First-principles data

- Ir2B3 (iridium boride) (space group P6_3/mmc): MS-B86bl volume 10.1 Å³/atom